Compound & Space group & Theory & Bulk elastic modulus [GPa] \\
\hline
TbAuSb$_2$ & P4/nmm & DFT-r2SCAN & 78 \\